tetragonal InGaPAs in P-4m2, #115, Se<sub>P</sub> center (next to 4 In), sublattice concentration 1/8; r2SCAN+D3(BJ)-ATM; substitution energy: 0.37 eV
rhombohedral KLa<sub>2</sub>TaO<sub>6</sub> in R3, #146, Mo<sub>Ta</sub> center, sublattice concentration 1/4; r2SCAN; substitution energy: 4.13 eV